Within r²SCAN + T-matrix and Boltzmann transport, Cr_C in beta-carborundum (net charge +1, 3 unpaired e⁻, Cr relaxes off-site to a V-Cr_i-like complex, 1E20 defects/cc, no scattering by free electrons or holes) (remark: this method missed its lab check on dopants that give free carriers; the defect's scattering is probably a little low; leaves out scattering by the defect's spin or reorientation) is found to have an average phonon-defect scattering rate at 2 THz due to force-constant changes only of 0.48 ns⁻¹, an average phonon-defect scattering rate at 3 THz due to force-constant changes only of 3.4 ns⁻¹, an average phonon-defect scattering rate at 4 THz due to force-constant changes only of 21 ns⁻¹, an average phonon-defect scattering rate at 6 THz due to force-constant changes only of 130 ns⁻¹, an average phonon-defect scattering rate at 8 THz due to force-constant changes only of 190 ns⁻¹ and an average phonon-defect scattering rate at 12 THz due to force-constant changes only of 140 ns⁻¹.